crystal & space group & theory & mean Sc-site bond distance (CN = 5) [Å] \\
\hline
ScAl3O6 & Pm & DFT-PBE & 2.028 \\